{"formula": "As1 Ni1 Sb1", "sg": "#10", "xc": "DFT (r2SCAN)", "quadrupole coupling size (As) [MHz]": 59.4, "highest NQR line (As) [MHz]": 31.1}
{"formula": "Cl6 Na1 Pu1 Rb1", "sg": "#163", "xc": "r2SCAN+U", "quadrupole coupling size (Na) [MHz]": 0.446, "highest NQR line (Na) [MHz]": 0.232, "field gradient Vzz (Cl) [×10²¹ V/m²]": 5.93, "field gradient's asymmetry (Cl)": 0.31, "quadrupole coupling size (Cl) [MHz]": 11.7, "highest NQR line (Cl) [MHz]": 5.95}
{"formula": "C1 In1 Sc1 Zr2", "sg": "#123", "xc": "DFT (r2SCAN)", "quadrupole coupling size (Zr) [MHz]": 104, "highest NQR line (Zr) [MHz]": 30.9, "field gradient Vzz (In) [×10²¹ V/m²]": -0.85, "field gradient's asymmetry (In)": 0.00, "quadrupole coupling size (In) [MHz]": 15.9, "highest NQR line (In) [MHz]": 2.65}
{"formula": "Br6 Mg1 Na1 Np1", "sg": "#163", "xc": "r2SCAN+U", "quadrupole coupling size (Mg) [MHz]": 0.095, "highest NQR line (Mg) [MHz]": 0.028, "field gradient Vzz (Br) [×10²¹ V/m²]": -11.8, "field gradient's asymmetry (Br)": 0.36, "quadrupole coupling size (Br) [MHz]": 88.1, "highest NQR line (Br) [MHz]": 45.0}
{"formula": "PbGdAgSe3", "sg": "P21/m", "xc": "r2SCAN+rVV10", "quadrupole coupling size (Gd) [MHz]": 91.2, "highest NQR line (Gd) [MHz]": 50.8}
{"formula": "Bi2 Ca1 Sr2", "sg": "#72", "xc": "r2SCAN+rVV10", "quadrupole coupling size (Ca) [MHz]": 1.86, "highest NQR line (Ca) [MHz]": 0.370, "field gradient Vzz (Bi) [×10²¹ V/m²]": -4.90, "field gradient's asymmetry (Bi)": 0.68, "quadrupole coupling size (Bi) [MHz]": 50.0, "highest NQR line (Bi) [MHz]": 8.02}
{"formula": "Ag4 Al1 Ca1", "sg": "#65", "xc": "DFT (r2SCAN)", "quadrupole coupling size (Al) [MHz]": 3.79, "highest NQR line (Al) [MHz]": 1.13}
{"formula": "Co1 O12 Ti1 V4", "sg": "#5", "xc": "r2SCAN+U", "quadrupole coupling size (Ti) [MHz]": 12.6, "highest NQR line (Ti) [MHz]": 2.62}
{"formula": "Nb2 Sb1 Ti1", "sg": "#40", "xc": "DFT (r2SCAN)", "quadrupole coupling size (Sb) [MHz]": 8.77, "highest NQR line (Sb) [MHz]": 2.57}
{"formula": "Cs2 Mn1 Np2 Se6", "sg": "#12", "xc": "r2SCAN+rVV10", "quadrupole coupling size (Mn) [MHz]": 4.98, "highest NQR line (Mn) [MHz]": 1.47}
{"formula": "Co1 Nb1 Pt6", "sg": "#12", "xc": "DFT (r2SCAN)", "quadrupole coupling size (Co) [MHz]": 47.4, "highest NQR line (Co) [MHz]": 10.1}
{"formula": "NaLiNbCl6", "sg": "P-31c", "xc": "r2SCAN+rVV10", "quadrupole coupling size (Li) [MHz]": 0.016, "highest NQR line (Li) [MHz]": 0.009, "field gradient Vzz (Nb) [×10²¹ V/m²]": 14.1, "field gradient's asymmetry (Nb)": 0.10, "quadrupole coupling size (Nb) [MHz]": 109, "highest NQR line (Nb) [MHz]": 18.2}
{"formula": "Ca1 Mn1 Si1", "sg": "#129", "xc": "DFT (r2SCAN)", "quadrupole coupling size (Mn) [MHz]": 12.9, "highest NQR line (Mn) [MHz]": 3.86, "field gradient Vzz (Si) [×10²¹ V/m²]": 0.61, "field gradient's asymmetry (Si)": 0.00}
{"formula": "Bi1 Nb1 O6 Ti1", "sg": "#163", "xc": "DFT (r2SCAN)", "quadrupole coupling size (Ti) [MHz]": 2.26, "highest NQR line (Ti) [MHz]": 0.484, "field gradient Vzz (Nb) [×10²¹ V/m²]": 3.53, "field gradient's asymmetry (Nb)": 0.00, "quadrupole coupling size (Nb) [MHz]": 27.3, "highest NQR line (Nb) [MHz]": 4.55}
{"formula": "Pd1 Ta1 Ti1", "sg": "#129", "xc": "DFT (r2SCAN)", "quadrupole coupling size (Ta) [MHz]": 475, "highest NQR line (Ta) [MHz]": 102, "field gradient Vzz (Pd) [×10²¹ V/m²]": -3.29, "field gradient's asymmetry (Pd)": 0.00, "quadrupole coupling size (Pd) [MHz]": 52.5, "highest NQR line (Pd) [MHz]": 15.7}
{"formula": "VW6Mo", "sg": "P4/mmm", "xc": "DFT (r2SCAN)", "quadrupole coupling size (Mo) [MHz]": 0.273, "highest NQR line (Mo) [MHz]": 0.082}
{"formula": "maghrebite (MgAl2(AsO4)2(OH)2·8H2O)", "xc": "DFT (r2SCAN)", "quadrupole coupling size (As) [MHz]": 19.3, "highest NQR line (As) [MHz]": 9.76}
{"formula": "C12H13NO3RuSi", "sg": "#2", "xc": "r2SCAN+rVV10", "quadrupole coupling size (Ru) [MHz]": 196, "highest NQR line (Ru) [MHz]": 56.8, "field gradient Vzz (Si) [×10²¹ V/m²]": 2.71, "field gradient's asymmetry (Si)": 0.47}
{"formula": "H8 Mg1 Sr3", "sg": "#186", "xc": "DFT (r2SCAN)", "quadrupole coupling size (Mg) [MHz]": 2.39, "highest NQR line (Mg) [MHz]": 0.717}
{"formula": "As1 O6 Sr2 Y1", "sg": "#148", "xc": "DFT (r2SCAN)", "quadrupole coupling size (O) [MHz]": 5.51, "highest NQR line (O) [MHz]": 1.65}
{"formula": "In3 S8 Ti1 Zr3", "sg": "#166", "xc": "DFT (r2SCAN)", "quadrupole coupling size (Zr) [MHz]": 8.77, "highest NQR line (Zr) [MHz]": 2.63, "field gradient Vzz (Ti) [×10²¹ V/m²]": -1.12, "field gradient's asymmetry (Ti)": 0.00, "quadrupole coupling size (Ti) [MHz]": 6.68, "highest NQR line (Ti) [MHz]": 1.43}
{"formula": "F5 Ge1 Mn1 Na1", "sg": "#15", "xc": "r2SCAN+U", "quadrupole coupling size (Mn) [MHz]": 22.3, "highest NQR line (Mn) [MHz]": 6.53, "field gradient Vzz (Ge) [×10²¹ V/m²]": -11.8, "field gradient's asymmetry (Ge)": 0.14, "quadrupole coupling size (Ge) [MHz]": 55.9, "highest NQR line (Ge) [MHz]": 9.31}
{"formula": "Au3 In2 Pd2", "sg": "#12", "xc": "DFT (r2SCAN)", "quadrupole coupling size (In) [MHz]": 75.9, "highest NQR line (In) [MHz]": 11.9}
{"formula": "ordered Hf3In0.5Al0.5", "sg": "#123", "xc": "DFT (r2SCAN)", "quadrupole coupling size (Al) [MHz]": 0.906, "highest NQR line (Al) [MHz]": 0.272}
{"formula": "C15H13IN2OS", "sg": "#2", "xc": "r2SCAN+rVV10", "quadrupole coupling size (S) [MHz]": 33.7, "highest NQR line (S) [MHz]": 19.2, "field gradient Vzz (I) [×10²¹ V/m²]": 109, "field gradient's asymmetry (I)": 0.04, "quadrupole coupling size (I) [MHz]": 1821, "highest NQR line (I) [MHz]": 546}
{"formula": "Br6 Cs1 Mn1 Ti1", "sg": "#5", "xc": "r2SCAN+U+rVV10", "quadrupole coupling size (Mn) [MHz]": 2.53, "highest NQR line (Mn) [MHz]": 0.677, "field gradient Vzz (Ti) [×10²¹ V/m²]": 8.74, "field gradient's asymmetry (Ti)": 0.25, "quadrupole coupling size (Ti) [MHz]": 52.2, "highest NQR line (Ti) [MHz]": 11.1}
{"formula": "Ga1 Mn1 Pt6", "sg": "#123", "xc": "DFT (r2SCAN)", "quadrupole coupling size (Ga) [MHz]": 1.08, "highest NQR line (Ga) [MHz]": 0.541}
{"formula": "Au4 Bi1 Sb1", "sg": "#38", "xc": "DFT (r2SCAN)", "quadrupole coupling size (Sb) [MHz]": 77.0, "highest NQR line (Sb) [MHz]": 21.8}
{"formula": "Cu6 Ga1 Zn8", "sg": "#148", "xc": "DFT (r2SCAN)", "quadrupole coupling size (Ga) [MHz]": 52.9, "highest NQR line (Ga) [MHz]": 26.4}
{"formula": "Ca2 In1 Sn3", "sg": "#65", "xc": "DFT (r2SCAN)", "quadrupole coupling size (In) [MHz]": 184, "highest NQR line (In) [MHz]": 30.7}
{"formula": "Co1 Hf4 Si1", "sg": "#97", "xc": "DFT (r2SCAN)", "quadrupole coupling size (Co) [MHz]": 14.1, "highest NQR line (Co) [MHz]": 3.01, "field gradient Vzz (Si) [×10²¹ V/m²]": 2.50, "field gradient's asymmetry (Si)": 0.02}
{"formula": "Hf2Co3Zn2", "sg": "C2/m", "xc": "DFT (r2SCAN)", "quadrupole coupling size (Zn) [MHz]": 4.89, "highest NQR line (Zn) [MHz]": 1.43}